MgH2WO5 (P-1) | MACE-MPA-0 (machine-learned potential) | elastic Debye temperature 366.6 K